formula & space group & case & functional & remark & result \\
\hline
4H-silicon carbide & - & Nb at the Si position, 4H polytype, charge -1, spin 1, on the quasi-cubic site of Si, about C3v symmetry, nucleus: Si with 4 C at 1.85 to 1.91 Å, 3.3 Å from the atom with the most spin, mean of 3 alike & DD-PBE0 on HSE06 geometries & the isotropic part lacks core polarization & ²⁹Si isotropic hyperfine coupling constant -22.6 MHz; anisotropic part b of the silicon-29 hyperfine interaction (where A∥ = a + 2b) -0.72 MHz \\
the second transition state in the aqueous cleavage of the Zn-O bond of Zn(OH)(H2O)2-OZn(OH)(H2O)2 (a cluster model of an oxide of In, Ga, Zn or Sn, such as IGZO or ITO) by H2SO4 & - & 3 further explicit waters, etchant at 1 mol/L, its parts already together, a path on which the metal first binds the new group; at this point: Zn-O breaks & B3LYP-D4/C-PCM & - & r(Zn–O_leaving) 2.690 Å; magnitude of the imaginary frequency ν‡ 88 cm-1 \\
monoclinic zirconium dioxide & - & complex formed by Nb at the Zr position and Sc at the Zr position, ground-state structure at each charge state q & HSE06 & the supercell may bias an open shell's anisotropy; not checked against measurements & slope of defect formation energy vs. (001) biaxial tensile strain, charge state -1, Fermi level at VBM 9 meV/%; ∂E$_{form}$/∂ε for [100] uniaxial loading with free lateral relaxation, tensile strain positive, charge -1, Fermi energy at the VBM -22 meV/% \\
SiO$_2$/4H-SiC(11$\bar{2}$0) structure after nitridation & - & Si atom (bonded to 1 N at 1.75 Å and 3 C at 1.85 to 1.96 Å; 3.0 Å from the defect's centre; 2.2 Å into the 4H-SiC from the interface) at interstitial H (charge +1; 4.8 Å into the 4H-SiC from the interface) in a stack & HSE06 & one small model of the interface & IAO partial charge on Si in the ground state 1.21 e \\
bcc Mo(110) / 4 atomic planes of CsCl-type NiAl(110) / bcc Mo(110) junction & - & layers named in order from the bottom, domain matching 6:4:6 in surface cells, strain within 3.1%, close-packed rows offset in azimuth by 16° then 16° relative to the preceding layer & r2SCAN & this method missed its lab check; an idealized interface & work of adhesion per unit area of the upper Mo to the NiAl 3.71 J/m2 \\
alpha-aluminum oxide & R$\bar{3}$c & Ir at the Al position, charge -2, spin 1, about C3 symmetry, nucleus: Al with 6 O at 1.78 to 2.00 Å, 3.63 Å from the atom with the most spin, mean of 3 alike & DD-PBE0 on HSE06 geometries & this charge is never the stable one & e²qQ/h of ²⁷Al -6.87 MHz; Voronoi spin population of the atom 0.002 electrons \\
an extra B atom in amorphous WN & - & in one cell, at the most stable site, with nearby atoms N 1.45, N 1.47, W 2.34, W 2.35, W 2.35, W 2.68, W 2.71 Å away, without zero-point energy & RPBE on rescaled r²SCAN geometries & not checked against measurements; a most stable site has a host atom moved to another place, and a lower one may have been missed; a learned potential made the glass & heat of solution per atom at the most favorable site, relative to α-rhombohedral B -1.34 eV \\
F on O's site in amorphous In-Ga-Zn oxide (In:Ga:Zn = 1:4:1) & - & at an O site originally bonded to Ga at 1.82 Å, Ga at 2.03 Å, Ga at 2.18 Å, In at 2.34 Å & HISS & a learned potential made the glass; not checked against measurements; one site in one model & trap depth E$_c$ − E$_t$ (+1/−1) 0.06 eV \\
SiFCH3* → SiCH3* + F* on Si/Ti-terminated Ti5Si3(0001) & - & - & rev-vdW-DF2 & not checked against measurements; the program warned about an electronic state & ΔE$_{rxn}$ (species adsorbed separately) -0.92 eV \\
wurtzite AlN & P63mc & B on Al's site next to Zr on Al's site, in its lowest form at each charge & HSE06 & not checked against measurements & defect relaxation volume for q = 0 -1.2 Å^3; strain derivative of the formation energy in charge state 0 under tensile biaxial strain in the (001) plane -62 meV/%; minimum ∂E$_{form}$/∂ε over orientations, uniaxial tension along [100] with lateral relaxation, charge state 0 -55 meV/%; highest slope of formation energy vs. tensile strain among defect orientations, uniaxial stress along [100], charge 0 -5 meV/% \\
aqueous reaction H2O2 + H8O6Si4 (SMILES O[Si]1(O)O[SiH2]O[SiH2]O[SiH2]O1) → Si(OH)2(OOH)(OSiH2OSiH2OSiH2OH) & - & undissociated species, c = 1 mol/L, pure H2O as implicit solvent only & LC-ωPBE-D3(BJ)/SMD//B3LYP-D4 & checked against only a few measurements & Δ$_r$G(25 °C) 54.9 kJ mol⁻¹ \\
inward diffusion of F at the Sc-terminated ScSi(010) surface & - & axes c < a < b, the most weakly bound atom of an adsorbed layer of 10.3 F atoms/nm² (6 per cell), with the others left on the surface, from its most stable site up to 2.15 Å deep to that 2.15 to 4.3 Å deep & RPBE on rescaled rev-vdW-DF2 geometries & not checked against measurements; metastable, as a structure with another adatom moved lies lower; a whole plane shifted sideways, so it may depend on the slab's size; a lower minimum on the outer side makes the barrier from there higher; the saddle leads to a state with a displaced host atom; the saddle leads to a state with another adatom moved & overall energy barrier without zero-point correction 1.11 eV \\
interstitial hydrogen in amorphous indium tungsten oxide (In:W = 5:1) & - & site mean, E$_F$ set to the CBM, μ = ½E(H$_2$) & HISS & a learned potential made the glass; not checked against measurements; single trapped electrons weren't searched, and may be lower in hybrids & defect formation energy E^f[X^q] for q = +1 -0.30 eV; defect formation energy E^f[X^q] for q = -1 -0.08 eV; formation energy in charge state -1 (hydride configurations only for charge -1) 0.61 eV \\
amorphous multicomponent oxide with In, Ga and Zn cations in a mole ratio of 1:2:1 & - & O atom (bonded to 1 In, 1 Ga and 2 Zn; 2.78 Å from the defect) at an O vacancy holding one H (charge -1; as H on metal; the missing O was bonded to 1 In, 1 Ga and 1 Zn; nearest metals In at 1.6 Å, Zn at 1.9 Å, Ga at 2.1 Å, Ga at 3.1 Å and Ga at 3.3 Å) & r2SCAN & not checked against measurements; a learned potential made the glass; it may ionize in a larger cell; metals trap two of the electrons, and in HSE06 such forms are almost never as stable as charge +1; includes a lasting rearrangement of the glass; without the cell's charged background, about 0.2 eV higher per unit of positive charge; with the core hole its sign may differ & initial-state contribution to the O 1s binding energy shift from the average over O atoms in the defect-free film 0.30 eV; ΔE$_B$(O 1s, initial state) with respect to the same site in the defect-free cell 0.17 eV \\
glassy Sc$_2$O$_3$ & - & one triplet O2 molecule, energetically preferred site in one glass model, centered 1.01 Å from the nearest atom of the unperturbed network, closest approach O–Sc at 2.21 Å & r²SCAN on r²SCAN+rVV10 geometries & not checked against measurements; a learned potential made the glass; bonds of the glass change; the search can miss sites where the gas takes an electron or reacts; the gas is partly an ion, which semilocal DFT favours; some of the gas's spin passes to the glass & incorporation energy E$_{inc}$ (free-gas reference, negative means bound) 1.67 eV \\
clean (110) surface of InP & - & reaction As (adatom) + P (top layer) → As (top layer) + P (adatom) (an adatom's exchange into the top layer), 1.47 nm² supercell & HSE06-D3(BJ)//r²SCAN+rVV10 & not checked against measurements & E$_{rxn}$ 0.15 eV \\